Calculated properties

Formula; Symmetry; System; Functional; Result
CdZr4N3; P63/mmc; (10-12) surface; r²SCAN; surface energy 1.78 J/m2
triclinic CaRuO4; P-1; (-111) surface plane; r²SCAN; adsorption energy of whole H2 in r2SCAN -0.14 eV